First-principles data

r2SCAN ΔSCF on r2SCAN+rVV10 geometries run on α-cristobalite SiO2(101) surface with 4.9 single silanol groups per nm², S atom (in Cl3HSW; bonded to H and W) of the adsorbed product of the step O-WCl4* + H2S → O-WCl3(SH)* + HCl (earlier: WCl5 binds at O-H and loses Cl as HCl), coverage 0.61 × 10¹⁴ cm⁻² (remark: not checked against measurements; the product may have lower forms) finished: core-level S 2p3/2 binding-energy shift (relative to S bonded to 2 H in gaseous H2S) = -1.07 eV, initial-state part of the S 2p3/2 shift (relative to S bonded to 2 H in gaseous H2S) = 1.07 eV, final-state (screening) part of the S 2p3/2 shift (relative to S bonded to 2 H in gaseous H2S) = -2.14 eV